Simulation summary

Calculations on an O atom (neighbours Ga at 1.91 Å (which has 4 O), Zn at 1.92 Å (3 O), Zn at 2.07 Å (4 O), Zn at 2.39 Å (5 O); 2.42 Å from the defect) at an O vacancy holding one H (charge +1; as H on metal; the missing O was bonded to 1 Ga and 3 Zn; nearest metals Ga at 1.7 Å, Zn at 2.0 Å, Zn at 2.1 Å, Zn at 2.6 Å and Zn at 3.4 Å) in amorphous In-Ga-Zn oxide (In:Ga:Zn = 1:3:6) with r2SCAN ΔSCF (remark: not checked against measurements; a learned potential made the glass; without the cell's charged background, about 0.2 eV higher per unit of positive charge) yield an oxygen 1s core-level binding energy minus its mean value in the film without defects of 0.09 eV.
Calculations on an O atom (neighbours Ga at 1.93 Å (which has 4 O), Zn at 2.00 Å (4 O), Zn at 2.04 Å (4 O), Ga at 2.14 Å (4 O); 2.56 Å from the defect) at an O vacancy holding one H (charge +1; as H on metal; the missing O was bonded to 3 Ga; nearest metals Ga at 1.9 Å, Ga at 2.4 Å, Ga at 2.8 Å, Zn at 2.9 Å and Zn at 3.4 Å) in a-GaZnO (Ga:Zn = 1:1) with r2SCAN ΔSCF (remark: not checked against measurements; a learned potential made the glass; without the cell's charged background, about 0.2 eV higher per unit of positive charge) yield an oxygen 1s core-level binding energy minus its mean value in the film without defects of 0.36 eV.
Calculations on an O atom (bonded to 3 Al at 1.76 to 1.99 Å; 2.4 Å from the defect's centre; 5.1 Å into the amorphous Al2O3 from the interface) at an O vacancy (charge 0; 6.7 Å into the amorphous Al2O3 from the interface) in a stack of Al2O3 on (001) silicon with r2SCAN ΔSCF on HSE06 geometries (remark: atoms' shifts narrowly missed their lab check; one small model of the interface; includes a wider rearrangement of the stack) yield an O 1s core-level shift relative to the same atom in the defect-free structure of 0.06 eV.
Calculations on an O atom (bonded to 2 Si at 1.62 to 1.64 Å with an angle of 127°; 2.3 Å from the defect's centre; 2.3 Å into the amorphous SiO2 from the interface) at an O vacancy (charge 0; 0.6 Å into the amorphous SiO2 from the interface) in a stack of SiO2 on strained Si0.75Ge0.25(110) lattice-matched in plane to Si with r2SCAN ΔSCF on HSE06 geometries (remark: atoms' shifts narrowly missed their lab check; one small model of the interface) yield an O 1s XPS peak shift toward higher binding energy from the average position inside the amorphous SiO2 before the defect is introduced of -0.53 eV.
Calculations on Si on La's site next to interstitial H in hexagonal La2O3 (space group P-3m1) (charge -2, atom: O with 3 La at 2.28 to 2.33 Å, 3.5 Å from the defect) with PBEsol ΔSCF on r2SCAN geometries (remark: such values missed their lab check) yield an O 1s XPS chemical shift vs. the equivalent site in the defect-free crystal of -0.60 eV and an O 1s core-level shift with respect to the site-averaged pristine bulk value of -0.47 eV.
Calculations on a hydroxyl's O at interstitial H (charge -1; with two electrons trapped on metals) in low-density amorphous InGaZnO4 (4.75 g/cm³) with LAK ΔSCF on r2SCAN geometries (remark: a learned potential made the glass; without the cell's charged background, about 0.2 eV higher per unit of positive charge; some sites may ionize in a larger cell; some sites aren't minima in HSE06; some sites include a lasting rearrangement of the glass; most sites are probably less stable than at charge +1) yield an O 1s core-level shift (CLS) averaged over 34 sites and referenced to the mean O binding energy in the defect-free film of 1.21 eV, an O 1s core-level binding energy shift relative to the O average in the defect-free film (minimum over 34 sites) of 0.03 eV and an O 1s binding energy minus its mean over O atoms in the defect-free film, highest of 34 sites of 2.19 eV.
Calculations on an O atom (neighbours Ga at 1.86 Å (which has 4 O), In at 2.14 Å (6 O), In at 2.32 Å (6 O), In at 2.39 Å (6 O)) in a-InGaO (In:Ga = 3:1) (quenched structure 7, no defects) with r2SCAN ΔSCF (remark: not checked against measurements; a learned potential made the glass) yield an oxygen 1s core-level binding energy minus its mean value in the film without defects of -0.02 eV.
With HSE06 ΔSCF on r2SCAN geometries, we obtain for an O atom (neighbours In at 2.06 Å (which has 5 O), In at 2.09 Å (4 O), In at 2.10 Å (5 O); 2.63 Å from the defect) at interstitial H (charge -1; as H on metal; nearest metals Zn at 1.8 Å, In at 2.0 Å, In at 3.3 Å, In at 3.3 Å and In at 3.4 Å) in a-InZnO (In:Zn = 5:1) (remark: not checked against measurements; a learned potential made the glass; usually not the lowest form at this charge; without the cell's charged background, about 0.2 eV higher per unit of positive charge) an oxygen 1s core-level binding energy minus its mean value in the film without defects of -0.09 eV.
With LAK ΔSCF on r2SCAN geometries, we obtain for an O atom (neighbours Zn at 1.98 Å (which has 3 O), In at 2.05 Å (3 O), In at 2.20 Å (6 O), Zn at 2.38 Å (5 O); 2.9 Å from the defect) at an O vacancy holding one H (charge -1; as H on metal; the missing O was bonded to 1 In and 2 Zn; nearest metals Zn at 1.9 Å, Zn at 2.0 Å, In at 2.4 Å, In at 2.7 Å and Zn at 2.8 Å) in amorphous In-Ga-Zn-O (In:Ga:Zn = 5:1:6) (remark: not checked against measurements; a learned potential made the glass; metals trap two of the electrons, and in HSE06 such forms are almost never as stable as charge +1; without the cell's charged background, about 0.2 eV higher per unit of positive charge) an oxygen 1s core-level binding energy minus its mean value in the film without defects of -0.10 eV.
With r2SCAN ΔSCF on HSE06 geometries, we obtain for an O atom (bonded to 4 Hf at 2.17 to 2.22 Å; 3.2 Å from the defect's centre; 2.6 Å into the monoclinic HfO2 from the interface) at an O vacancy (charge +1; spin moment 1 μB; 0.8 Å into the monoclinic HfO2 from the interface) in a stack of monoclinic HfO2(001)/amorphous SiO2 stack (remark: atoms' shifts narrowly missed their lab check; one small model of the interface; the mean of any spin-split line) an O 1s core-level shift relative to the same atom in the defect-free structure of 0.37 eV.
Calculations on an O atom (bonded to 1 S at 1.59 Å and 2 Al at 1.83 to 2.13 Å; bonded to the added S; 1.7 Å into the amorphous Al2O3 from the interface) at an O vacancy with added S (charge +6; 0.9 Å into the amorphous Al2O3 from the interface) in a stack of amorphous Al2O3 on amorphous InGaZn4O7 with HSE06 ΔSCF (remark: atoms' shifts narrowly missed their lab check; one small model of the interface; includes a wider rearrangement of the stack; an unsure alignment; atoms move off their sites; the passivant doesn't stay bonded at the defect) yield an O 1s XPS peak shift toward higher binding energy from the average position inside the amorphous Al2O3 before the defect is introduced of 3.12 eV.
With r2SCAN ΔSCF on r2SCAN+rVV10 geometries, we obtain for an O atom (in OH; bonded to H, and to Si of the surface; donating an H bond to N; one of 2 alike) of reacted H2O2 (split into 2 × OH (on Si)) on bare (0001) face of beta-Si3N4 (adsorption density 0.67 nm⁻²) (remark: not checked against measurements; the surface is metastable, as it has a lower form; other products may be lower) a BE(O 1s) − BE(O 1s of O bonded to H and O in gaseous H2O2) of -4.35 eV, an initial-state effect on the oxygen 1s binding-energy shift with respect to O bound to H and O in gas-phase H2O2 of -1.80 eV and an O 1s CLS final-state component relative to gas-phase H2O2 O bound to H and O of -2.55 eV.
With r2SCAN ΔSCF, we obtain for an O atom (bonded to 1 Si at 1.71 Å and 2 Al at 2.00 Å; bonded to the added Si; 3.8 Å into the amorphous Al2O3 from the electrode's outer plane) at Si on Al's site (2.2 Å into the amorphous Al2O3 from the electrode's outer plane) in a stack of TiN(001)/a-Al2O3/TiN(001) stack with 5.2 extra O atoms per nm² (remark: atoms' shifts narrowly missed their lab check; one small model of the interface; the stack has a lower, rebuilt form) an O 1s core-level shift relative to the same atom in the defect-free structure of 0.66 eV.
With HSE06 ΔSCF, we obtain for an O atom (bonded to 1 H at 0.97 Å and 2 Hf at 2.23 to 2.25 Å; bonded to the added H; at the interface) at interstitial H (charge +1; 0.4 Å into the amorphous HfO2 from the interface) in a stack of amorphous HfO2 on amorphous InGaZnO4 (remark: atoms' shifts narrowly missed their lab check; one small model of the interface; includes a wider rearrangement of the stack) a core-level O 1s binding-energy shift (relative to the mean line inside the atom's own layer without the defect) of 1.66 eV.
With r2SCAN ΔSCF on HSE06 geometries, we obtain for an O atom (bonded to 1 H at 0.97 Å and 3 Al at 1.97 to 2.02 Å; bonded to the added H; 0.9 Å into the amorphous Al2O3 from the interface) at interstitial H (charge +1; 0.5 Å into the amorphous Al2O3 from the interface) in a stack of amorphous Al2O3 on β-Ga2O3(-201) (remark: atoms' shifts narrowly missed their lab check; one small model of the interface; the glass has partly ordered) an O 1s core-level shift relative to the same atom in the defect-free structure of 2.93 eV.
With PBEsol ΔSCF on r2SCAN+rVV10 geometries, we obtain for an O atom (bonded to C, and to 2 Mo of the surface) of intact adsorbed HCHO on bare Mo(110) slab (adsorption density 0.89 nm⁻²) (remark: not checked against measurements) an O 1s binding energy shift relative to O bonded to C in gas-phase HCHO (work function of the adsorbate-free surface added) of -3.44 eV.
With HSE06 ΔSCF, we obtain for an O atom (bonded to 4 Al at 1.81 to 2.04 Å; 4.4 Å from the defect's centre; 4.1 Å into the amorphous Al2O3 from the interface) at an O vacancy (charge +2; 3.1 Å into the amorphous Al2O3 from the interface) in a stack of amorphous HfO2 film on amorphous Al2O3 (remark: atoms' shifts narrowly missed their lab check; one small model of the interface; atoms move off their sites; the defect has rebonded away from its first site) an O 1s core-level shift relative to the same atom in the defect-free structure of 1.34 eV.
Calculations on an O atom (neighbours Ga at 1.86 Å (which has 4 O), Ga at 2.09 Å (4 O), In at 2.17 Å (6 O), In at 2.33 Å (6 O); 2.36 Å from the defect) at an O vacancy (charge 0; the missing O was bonded to 1 In and 2 Ga; nearest metals In at 1.5 Å, Ga at 1.6 Å, Ga at 2.4 Å, Zn at 2.7 Å and In at 3.4 Å) in amorphous In-Ga-Zn-O (In:Ga:Zn = 3:1:1) with r2SCAN ΔSCF (remark: not checked against measurements; a learned potential made the glass) yield an oxygen 1s core-level binding energy minus its mean value in the film without defects of 0.54 eV.
Calculations on an O atom (bonded to C, and to Al of the surface; one of 2 alike) of intact adsorbed CO2 on bare Al(111) slab (adsorption density 0.91 nm⁻²) with RPBE ΔSCF on r2SCAN+rVV10 geometries (remark: not checked against measurements; at best metastable, as a reacted form is lower) yield an O 1s binding energy shift relative to O bonded to C in gas-phase CO2 (work function of the adsorbate-free surface added) of -6.21 eV.
With LAK ΔSCF on r2SCAN geometries, we obtain for an O atom (neighbours Ga at 1.87 Å (which has 4 O), In at 2.06 Å (7 O), In at 2.18 Å (6 O); 3.84 Å from the defect) at an O vacancy (charge 0; the missing O was bonded to 1 In and 2 Ga; nearest metals Ga at 1.5 Å, In at 1.5 Å, Ga at 2.5 Å, Ga at 3.3 Å and In at 3.4 Å) in a-InGaO (In:Ga = 1:2) (remark: not checked against measurements; a learned potential made the glass) an oxygen 1s core-level binding energy minus its mean value in the film without defects of 0.06 eV.
With HSE06 ΔSCF, we obtain for an O atom (bonded to 4 Al at 1.86 to 1.95 Å; 5.0 Å from the defect's centre; 5.2 Å into the amorphous Al2O3 from the interface) at an O vacancy (charge +2; 1.9 Å into the amorphous Al2O3 from the interface) in a stack of amorphous Al2O3 on cubic bixbyite In2O3(001) (remark: atoms' shifts narrowly missed their lab check; one small model of the interface; includes a wider rearrangement of the stack) an O 1s core-level shift relative to the same atom in the defect-free structure of 1.52 eV.
Calculations on an O atom (bonded to 2 Si at 1.63 to 1.64 Å with an angle of 150°; 0.0 Å from the defect's centre; 4.2 Å into the amorphous SiO2 from the interface) at an O dangling bond (backed by one Si) (charge 0; spin moment 1 μB; 4.2 Å into the amorphous SiO2 from the interface) in a stack of SiO2 on (111) silicon with HSE06 ΔSCF (remark: atoms' shifts narrowly missed their lab check; one small model of the interface; the mean of any spin-split line; atoms move off their sites; the defect has rebonded away from its first site) yield an O 1s XPS peak shift toward higher binding energy from the average position inside the amorphous SiO2 before the defect is introduced of -0.11 eV.
Calculations on an O atom (neighbours Ga at 1.95 Å (which has 3 O), Ga at 2.00 Å (5 O), In at 2.10 Å (3 O), In at 2.58 Å (5 O); 2.59 Å from the defect) at an O vacancy holding one H (charge -1; as H on metal; the missing O was bonded to 1 In and 2 Ga; nearest metals In at 1.8 Å, Ga at 2.0 Å, Ga at 2.2 Å, Ga at 3.3 Å and Ga at 3.5 Å) in a-InGaO (In:Ga = 1:5) with HSE06 ΔSCF on r2SCAN geometries (remark: not checked against measurements; a learned potential made the glass; metals trap two of the electrons, and in HSE06 such forms are almost never as stable as charge +1; without the cell's charged background, about 0.2 eV higher per unit of positive charge) yield an oxygen 1s core-level binding energy minus its mean value in the film without defects of -0.21 eV.
Calculations on the Mo-O pair (Mo_In–O_i) in bixbyite In2O3 (charge +1, on the In site with 6 O at 2.13 to 2.23 Å, atom: O with 1 Mo at 1.92 Å and 3 In at 2.27 to 2.38 Å, 1.9 Å from the defect) with r2SCAN ΔSCF (remark: such values missed their lab check) yield an O 1s core-level shift relative to the perfect crystal of 0.88 eV, an initial-state contribution to the O 1s core-level shift relative to the perfect crystal of 1.11 eV and a screening contribution to the O 1s binding-energy shift with respect to the pristine crystal of -0.23 eV.